| Crystal | Space group | System | Theory | Result |
|---|---|---|---|---|
| Zn9GeS10 | C2221, #20 | - | r²SCAN | ΔH_f -0.88 eV/atom |
| InAlS3 | Cc | (201) surface | r²SCAN | surface formation energy 0.40 J/m2 |